wurtzite AlN (P63mc), Hf on Al's site next to Zr on Al's site, charge +1, spin 1/2, about C1 symmetry, nucleus: Al with 4 N at 1.87 to 1.91 Å, 3.09 Å from the atom with the most spin
functional: PBEsol on HSE06 geometries
²⁷Al quadrupolar coupling constant: -3.39 MHz
N↑ − N↓ in the atom's Voronoi cell: 0.063 electrons

alpha-Al2O3 (R-3c), Pt on Al's site, charge -1, spin 1, about C3 symmetry, nucleus: Al with 6 O at 1.81 to 1.99 Å, 3.59 Å from the atom with the most spin, mean of 3 alike
functional: hybrid DFT (HSE06)
²⁷Al quadrupolar coupling constant: -4.52 MHz
asymmetry of the EFG tensor: 0.55
N↑ − N↓ in the atom's Voronoi cell: 0.002 electrons
Np↑ − Np↓ in the atom's PAW sphere: 0.001 electrons
d contribution to the site's PAW-sphere spin magnetisation: 0.001 electrons